DFT results

formula	system	theory	remark	instantaneous separation r between the projectile and its nearest neighbour at 97.8 fs [Å]	instantaneous separation r between the projectile and its nearest neighbour at 176.2 fs [Å]	instantaneous separation r between the projectile and its nearest neighbour at 251.2 fs [Å]	instantaneous separation r between the projectile and its nearest neighbour at 281.2 fs [Å]	instantaneous separation r between the projectile and its nearest neighbour at 341.2 fs [Å]
initially bare Si(100), with buckled dimers (p(2×2)), after adding 13.5 F per nm²	one impact of a neutral 25 eV Ar atom, incident along the normal, aimed at a point 0.1 Å from the highest atom, which is F, on a line that passes 0.10 Å from F 1.0 Å above the top and 1.01 Å from Si 0.2 Å below the top, slab at 0 K, depths below the host's highest atom, negative above it	r2SCAN molecular dynamics	one trajectory, not a mean	2.56	2.76	2.94	3.11	4.04